Computed values

At the DFT (r2SCAN) level, carborundum (SiC) in F-43m, No. 216 (in shear on (111) along [-1-12], other stresses relaxed) shows a d(Si–C) of the most stretched bond at shear strain γ = 32.4% of 2.090 Å, a d(Si–C) of the most stretched bond at shear strain γ = 33.2% of 2.117 Å and a d(Si–C) of the most stretched bond at shear strain γ = 35% of 2.192 Å.